Calculations on B2H6 on clean Ti(0001) (coverage 0.84 per nm², reacted: split into BH2 (on Ti), BH3 (on Ti) and H (on Ti), 3 B-H bonds opened) with r²SCAN+rVV10 (remark: the slab's magnetism is unchecked; the slab's magnetism is probably much exaggerated) yield a shortest bond from adsorbate B to surface Ti of 2.21 Å and a shortest bond from adsorbate H to surface Ti of 1.90 Å.